Calculated properties

crystal  system  method  remark  thermochemical threshold at 0 K [eV]
gas-phase dissociative electron attachment e⁻ + MgEt(NH2) → MgEt + NH2⁻  -  ωB97M-V//ωB97X-D3(BJ)  not checked against measurements  2.95
dissociative electron ionisation of an isolated FeI molecule (products: Fe, I⁺, 2 e⁻)  -  r2SCAN-D4//ωB97X-D3(BJ)  not checked against measurements; includes a large, rough spin-orbit shift; a ground state's spin is unsure  12.97
neutral loss of NH3 on electron ionization of gaseous TaF5(NH3) (products: TaF5⁺ + NH3 + 2 e⁻)  -  PBE0-D3(BJ)//ωB97X-D3(BJ)  not checked against measurements  14.54
gas-phase dissociative electron attachment e⁻ + Mg(NEtMe)(OH) → Mg(NEtMe) + OH⁻  -  CCSD(T)//ωB97X-D3(BJ)  not checked against measurements  3.01
the gas-phase dissociative ionization e⁻ + TiCl3(NHMe) → TiCl2(NHMe) + Cl⁺ + 2 e⁻  -  ωB97M-V//ωB97X-D3(BJ)  not checked against measurements  16.88
electron-attachment-induced cleavage of vapor-phase C2F5I into neutral C2F5 and the atomic iodine anion  parent molecule: pentafluoroiodoethane  ωB97M-V//ωB97X-D3(BJ)  not checked against measurements  -0.74
gas-phase dissociative ionization e⁻ + Ir(Me-amd)(CO)2 → Ir(CO)2⁺ + Me-amd + 2 e⁻  Me-amd: N,N'-dimethylacetamidinato  r2SCAN-D4//ωB97X-D3(BJ)  not checked against measurements; a ground state's spin is unsure  12.86
gas-phase DI channel e⁻ + GeHBr2 → 2e⁻ + GeBr2⁺ + H  -  ωB97M-V//ωB97X-D3(BJ)  not checked against measurements  10.95
gas-phase DI channel e⁻ + MoOCl(NH2) → 2e⁻ + MoCl(NH2)⁺ + O  -  B2GP-PLYP-D3(BJ)//ωB97X-D3(BJ)  not checked against measurements; a ground state's spin is unsure  14.36
gas-phase electron-impact dissociative ionization GaFBr + e⁻ → F⁺ + GaBr + 2e⁻  -  PBE0-D3(BJ)//ωB97X-D3(BJ)  not checked against measurements  20.54
electron-attachment-induced cleavage of vapor-phase MoCl(CO)4 into neutral Mo(CO)4 and the atomic chlorine anion  -  r2SCAN-D4//ωB97X-D3(BJ)  not checked against measurements  -0.47
gas-phase dissociative ionization e⁻ + AlMe3(py) → AlMe2(py) + CH3⁺ + 2 e⁻  py: pyridine  B2GP-PLYP-D3(BJ)//ωB97X-D3(BJ)  not checked against measurements  12.95
gas-phase dissociative ionization e⁻ + Co(EtCp)H → CoH⁺ + EtCp + 2 e⁻  -  PBE0-D3(BJ)//ωB97X-D3(BJ)  not checked against measurements  11.15
gas-phase dissociative ionization e⁻ + benzotriazole → C6H4N3⁺ (SMILES c1ccc2c(c1)[N]N=N2) + H + 2 e⁻  -  B2GP-PLYP-D3(BJ)//ωB97X-D3(BJ)  this method's mean absolute error is over its lab check's limit; a ground state's spin is unsure  13.48
gas-phase ion-pair formation e⁻ + GeCpCl3 → GeCpCl2⁺ + Cl⁻ + e⁻  -  B2GP-PLYP-D3(BJ)//ωB97X-D3(BJ)  not checked against measurements  7.45
gas-phase DI channel e⁻ + CoCl(NH2) → 2e⁻ + Co(NH2)⁺ + Cl  -  CCSD(T)//ωB97X-D3(BJ)  not checked against measurements  11.85
the gas-phase ion-pair formation e⁻ + SeOF4 → SeF4⁺ + O⁻ + e⁻  -  PBE0-D3(BJ)//ωB97X-D3(BJ)  not checked against measurements  12.67
gas-phase ion-pair formation e⁻ + i-Si4H10 → SiH(SiH3)2⁻ + SiH3⁺ + e⁻  -  PBE0-D3(BJ)//ωB97X-D3(BJ)  not checked against measurements  9.21
gas-phase dissociative ionization e⁻ + SiH2(nPr) → SiH2⁺ + nPr + 2 e⁻  -  ωB97M-V//ωB97X-D3(BJ)  not checked against measurements  11.54
the gas-phase dissociative ionization e⁻ + SnCl3(SMe) → SnCl3 + SMe⁺ + 2 e⁻  -  PBE0-D3(BJ)//ωB97X-D3(BJ)  not checked against measurements  11.78
gas-phase ion-pair formation e⁻ + Nb(NtBu)F → Nb(NtBu)⁺ + F⁻ + e⁻  -  PBE0-D3(BJ)//ωB97X-D3(BJ)  not checked against measurements  9.06
gas-phase ion-pair formation e⁻ + Si(tBu)Cl2 → SiCl2⁻ + tBu⁺ + e⁻  -  B2GP-PLYP-D3(BJ)//ωB97X-D3(BJ)  not checked against measurements  7.28
electron-induced heterolytic dissociation CuCl(N2) → CuCl⁻ + N2⁺ in the gas phase  -  PBE0-D3(BJ)//ωB97X-D3(BJ)  not checked against measurements  15.45
gas-phase dissociative ionization e⁻ + RuCpMe(CO) → RuCpMe + CO⁺ + 2 e⁻  -  ωB97M-V//ωB97X-D3(BJ)  not checked against measurements  15.97
gas-phase electron-impact dissociative ionization SnFI2 + e⁻ → I⁺ + SnFI + 2e⁻  -  B2GP-PLYP-D3(BJ)//ωB97X-D3(BJ)  not checked against measurements  11.10
gas-phase dissociative ionization e⁻ + Ti(OiPr)4 → Ti(OiPr)3 + OiPr⁺ (rearranged) + 2 e⁻  -  PBE0-D3(BJ)//ωB97X-D3(BJ)  not checked against measurements  9.65
gas-phase EI fragmentation of SnH2(PH3) giving [SnH2]⁺ (a loose complex of fragments) + PH3 + 2e⁻  -  ωB97M-V//ωB97X-D3(BJ)  not checked against measurements  8.28
gas-phase dissociative ionization e⁻ + 4-CF3C6H4NH2 → C7H4F3⁺ (SMILES FC(F)(F)c1cc[c]cc1) + NH2 + 2 e⁻  parent molecule: 4-(trifluoromethyl)aniline  ωB97M-V//ωB97X-D3(BJ)  -  13.12
gas-phase electron-impact dissociative ionization InI + e⁻ → In⁺ + I + 2e⁻  -  CCSD(T)//ωB97X-D3(BJ)  not checked against measurements  8.89
electron-induced heterolytic dissociation SiCl2(NH3) → SiCl2⁻ + NH3⁺ in the gas phase  -  B2GP-PLYP-D3(BJ)//ωB97X-D3(BJ)  not checked against measurements  9.74
gas-phase dissociative electron attachment e⁻ + TeH(OMe) → Te(OMe) + H⁻  -  CCSD(T)//ωB97X-D3(BJ)  not checked against measurements  1.90
gas-phase DEA channel AlH3(C2H4) + e⁻ → AlH3⁻ + C2H4  -  PBE0-D3(BJ)//ωB97X-D3(BJ)  not checked against measurements  0.01